First-principles data

HISS run on missing O atom near the interface of amorphous HfO2 with amorphous InGaZn4O7, a-InGaZn4O7 side of interface 1, d = 0.6 Å (remark: one site in one model; shallow levels aren't counted; a nearby site is lower; a lower state of another sort isn't counted; includes a wider rearrangement of the stack; a lower structure may be missing) finished: stable charge state across the a-InGaZn4O7 band gap = 2 e